Calculated properties

Crystal	Symmetry	Method	Result	measured
NdNiGa	P-62m	DFT-PBE	theoretical density 7.81 g/cm^3; decomposition energy (negative if stable) 17 meV atom⁻¹; DOS(EF) 0.91 per eV per atom	-
monoclinic Gd₄Ni₃Ru₃Ga₂	C2/m	DFT-r2SCAN	theoretical density 10.14 g/cm^3; decomposition energy (negative if stable) 14 meV atom⁻¹; crystal binding energy relative to isolated atoms 4.99 eV per atom; DOS(EF) 0.56 per eV per atom	-
RbGdS2	R-3m	r2SCAN+rVV10	theoretical density 4.62 g/cm^3; decomposition energy (negative if stable) -184 meV atom⁻¹; crystal binding energy relative to isolated atoms 4.96 eV per atom	-
orthorhombic YbNiIn₂	Cmcm	DFT-r2SCAN	theoretical density 9.24 g/cm^3; decomposition energy (negative if stable) -14 meV atom⁻¹; crystal binding energy relative to isolated atoms 3.34 eV per atom; DOS(EF) 0.86 per eV per atom	-
monoclinic Zr₉O	C2/m	DFT-r2SCAN	theoretical density 6.49 g/cm^3; decomposition energy (negative if stable) 33 meV atom⁻¹; crystal binding energy relative to isolated atoms 5.99 eV per atom; DOS(EF) 0.78 per eV per atom	-
hexagonal Ba₃FeN₃	P6₃/m	DFT-r2SCAN	theoretical density 5.38 g/cm^3; DOS(EF) 0.071 per eV per atom	-
Ni5F12	C2/m	r2SCAN+U	theoretical density 4.57 g/cm^3; decomposition energy (negative if stable) 47 meV atom⁻¹; DOS(EF) 0.27 per eV per atom	-
triclinic YWO₄Br	P1̄	r2SCAN+rVV10	theoretical density 5.64 g/cm^3; decomposition energy (negative if stable) -18 meV atom⁻¹; crystal binding energy relative to isolated atoms 6.42 eV per atom	-
AcIrS	P213	DFT-r2SCAN	theoretical density 11.34 g/cm^3; crystal binding energy relative to isolated atoms 5.65 eV per atom	-
cubic Cu₅Fe₃O₆Cl₂	I4̄3m	DFT-r2SCAN	theoretical density 5.26 g/cm^3; decomposition energy (negative if stable) 107 meV atom⁻¹; crystal binding energy relative to isolated atoms 4.30 eV per atom	-
orthorhombic NaYGeO₄	Cmcm	DFT-PBE	theoretical density 4.25 g/cm^3; decomposition energy (negative if stable) 49 meV atom⁻¹; crystal binding energy relative to isolated atoms 5.48 eV per atom	NaYGeO4 (γ-Ca2SiO4 type, Pna21): density = 4.15 g/cm³ (single crystal, X-ray density, X-ray diffraction)
hexagonal LaZnGe	P6₃/mmc	DFT-PBE	theoretical density 6.55 g/cm^3; crystal binding energy relative to isolated atoms 3.73 eV per atom; DOS(EF) 0.34 per eV per atom	-
cubic NaFe₄Sb₁₂	Im3̄	DFT-r2SCAN	theoretical density 7.23 g/cm^3; decomposition energy (negative if stable) 37 meV atom⁻¹; crystal binding energy relative to isolated atoms 2.97 eV per atom; DOS(EF) 0.35 per eV per atom	-
rhombohedral ordered Sr₀.₂Ca₀.₈O	R3̄m	DFT-r2SCAN	theoretical density 3.77 g/cm^3; decomposition energy (negative if stable) 18 meV atom⁻¹; crystal binding energy relative to isolated atoms 5.59 eV per atom	-
trigonal Ba₂As	P3̄m1	DFT-r2SCAN	theoretical density 3.56 g/cm^3; decomposition energy (negative if stable) 41 meV atom⁻¹; crystal binding energy relative to isolated atoms 3.40 eV per atom; DOS(EF) 0.50 per eV per atom	-
rhombohedral LiBiPoI₂	R3m	optB86b-vdW	theoretical density 6.17 g/cm^3; decomposition energy (negative if stable) 27 meV atom⁻¹	-
cubic YIrTe	F4̄3m	DFT-r2SCAN	theoretical density 9.75 g/cm^3; decomposition energy (negative if stable) 225 meV atom⁻¹; crystal binding energy relative to isolated atoms 5.51 eV per atom; DOS(EF) 0.01 per eV per atom	-
monoclinic Mn₃B₁₀	C2/m	DFT-r2SCAN	theoretical density 4.72 g/cm^3; decomposition energy (negative if stable) 30 meV atom⁻¹; crystal binding energy relative to isolated atoms 5.74 eV per atom; DOS(EF) 0.09 per eV per atom	-
orthorhombic PtIrO₄	Cmmm	DFT-r2SCAN	theoretical density 11.56 g/cm^3; crystal binding energy relative to isolated atoms 4.79 eV per atom; DOS(EF) 0.33 per eV per atom	-
Mg8Ti3SiO16	P-4m2	DFT-r2SCAN	theoretical density 3.61 g/cm^3; decomposition energy (negative if stable) 18 meV atom⁻¹; crystal binding energy relative to isolated atoms 5.91 eV per atom	-
orthorhombic KFe₂S₃	Cmcm	DFT-r2SCAN	theoretical density 2.97 g/cm^3; decomposition energy (negative if stable) -31 meV atom⁻¹; crystal binding energy relative to isolated atoms 4.08 eV per atom	density = 3.1 g/cm³ (rasvumite, measured specific gravity)
trigonal EuRe₂O₈	P3̄m1	r2SCAN+rVV10	theoretical density 6.19 g/cm^3; decomposition energy (negative if stable) -7 meV atom⁻¹; crystal binding energy relative to isolated atoms 5.90 eV per atom	-
monoclinic Hg₃Te₂	P2₁	DFT-r2SCAN	theoretical density 8.13 g/cm^3; decomposition energy (negative if stable) 24 meV atom⁻¹; crystal binding energy relative to isolated atoms 1.32 eV per atom	-
FeVF6	R-3	r2SCAN+U	theoretical density 3.66 g/cm^3; decomposition energy (negative if stable) 1 meV atom⁻¹	-